- FeMn₃NiPd₃ in Imm2, uniaxial strain ε = -1.5% along [100]: DFT-r2SCAN (remark: not the ground state) D(E) averaged from about 0.2 eV below to about 0.2 eV above EF 0.480 states/eV per atom, near-EF spin polarization -40.62 %, maximum local spin moment 3.922 μ_B
- NbRh in Pmma, shear strain of +1.5% between the [010] and [100] directions: SCAN D(E) averaged from about 0.2 eV below to about 0.2 eV above EF 0.894 states/eV per atom, average band velocity magnitude at EF 4.275 10⁵ m/s
- GeMnNiRu in F-43m, cell parameters taken from MnCoNiGe: DFT-PBE D(E) averaged from about 0.2 eV below to about 0.2 eV above EF 0.711 states/eV per atom, average band velocity magnitude at EF 3.002 10⁵ m/s, near-EF spin polarization -32.75 %, maximum local spin moment 3.116 μ_B
- MoN₂Zr in P-6m2, biaxial ε∥ = -0.75%, (0001) plane: DFT-PBEsol D(E) averaged from about 0.2 eV below to about 0.2 eV above EF 0.265 states/eV per atom, energy relative to the unstrained structure 2.588 meV atom⁻¹, average in-plane normal stress (+ tensile, − compressive) -4.611 GPa
- AlBaPt in P-6m2, cell parameters taken from BaPtSb: RPBE D(E) averaged from about 0.2 eV below to about 0.2 eV above EF 0.764 states/eV per atom, average band velocity magnitude at EF 4.302 10⁵ m/s
- AlCuGa in Fmmm: DFT-PBE D(E) averaged from about 0.2 eV below to about 0.2 eV above EF 0.353 states/eV per atom
- CN₂NbTa₂ in Pm: DFT-PBE D(E) averaged from about 0.2 eV below to about 0.2 eV above EF 0.226 states/eV per atom, Voigt–Reuss–Hill shear modulus 162.1 GPa, aggregate Young's modulus Y (VRH) 408.2 GPa
- CN₄Ta₂V₃ in P3m1: DFT-PBEsol D(E) averaged from about 0.2 eV below to about 0.2 eV above EF 0.366 states/eV per atom
- MoReS₄ in P-6m2, at p = 6 GPa: DFT (LDA) D(E) averaged from about 0.2 eV below to about 0.2 eV above EF 0.438 states/eV per atom
- TaMo in Cmmm: DFT-PBEsol D(E) averaged from about 0.2 eV below to about 0.2 eV above EF 0.708 states/eV per atom, average band velocity magnitude at EF 6.639 10⁵ m/s
- Ni8CAs in P4/mmm: DFT-PBE D(E) averaged from about 0.2 eV below to about 0.2 eV above EF 1.352 states/eV per atom, near-EF spin polarization -38.26 %, maximum local spin moment 0.691 μ_B
- TaWO4 in Cmmm: DFT-r2SCAN D(E) averaged from about 0.2 eV below to about 0.2 eV above EF 0.401 states/eV per atom
- N₃Sc₂Y in I4/mmm: DFT-PBEsol D(E) averaged from about 0.2 eV below to about 0.2 eV above EF 0.026 states/eV per atom, Voigt–Reuss–Hill shear modulus 145.9 GPa, aggregate Young's modulus Y (VRH) 349.0 GPa, elastic tensor component C11 384.3 GPa, elastic tensor component C12 92.57 GPa, elastic tensor component C13 93.85 GPa
- Mo₃NbW₂ in C2/m: DFT (LDA) D(E) averaged from about 0.2 eV below to about 0.2 eV above EF 0.482 states/eV per atom
- LuNbSe₄ in P-6m2, biaxial ε∥ = -1%, (0001) plane: DFT-PBE D(E) averaged from about 0.2 eV below to about 0.2 eV above EF 1.010 states/eV per atom
- Cu₂Sb (dicopper antimonide) in P4/nmm, biaxial ε∥ = +1.5%, (001) plane: DFT-r2SCAN D(E) averaged from about 0.2 eV below to about 0.2 eV above EF 0.281 states/eV per atom, energy relative to the unstrained structure 3.109 meV atom⁻¹, average in-plane normal stress (+ tensile, − compressive) 1.950 GPa
- Cr3C2N in P-62m, -0.8% biaxial strain in the (0001) plane: DFT-PBE (remark: doubtful) D(E) averaged from about 0.2 eV below to about 0.2 eV above EF 0.406 states/eV per atom, energy relative to the unstrained structure 2.767 meV atom⁻¹, average in-plane normal stress (+ tensile, − compressive) -6.119 GPa
- CSi₇ in P-43m: SCAN D(E) averaged from about 0.2 eV below to about 0.2 eV above EF 0.035 states/eV per atom
- AlMnNi₆ in P4/mmm: revPBE D(E) averaged from about 0.2 eV below to about 0.2 eV above EF 0.849 states/eV per atom, near-EF spin polarization -26.21 %, maximum local spin moment 3.204 μ_B
- Co₃Fe₂Ni₃ in Pmmm, +4.5% (001) biaxial strain, out-of-plane dimension fixed: DFT-PBE D(E) averaged from about 0.2 eV below to about 0.2 eV above EF 0.879 states/eV per atom, near-EF spin polarization -64.40 %, maximum local spin moment 2.779 μ_B
- Cu₂S (copper(I) sulfide) in F-43m: DFT-r2SCAN (remark: doubtful) D(E) averaged from about 0.2 eV below to about 0.2 eV above EF 0.050 states/eV per atom
- PtIn2 in Fm-3m: DFT-PBE D(E) averaged from about 0.2 eV below to about 0.2 eV above EF 0.401 states/eV per atom, average band velocity magnitude at EF 10.89 10⁵ m/s, Voigt–Reuss–Hill shear modulus 27.60 GPa, aggregate Young's modulus Y (VRH) 75.15 GPa, elastic tensor component C11 124.8 GPa, elastic tensor component C12 73.06 GPa
- CuGeO₂ in P4/nmm: DFT-r2SCAN D(E) averaged from about 0.2 eV below to about 0.2 eV above EF 0.269 states/eV per atom
- Fe5Co4Ni in P4/mmm: DFT-PBEsol D(E) averaged from about 0.2 eV below to about 0.2 eV above EF 0.977 states/eV per atom, near-EF spin polarization -72.14 %, maximum local spin moment 2.709 μ_B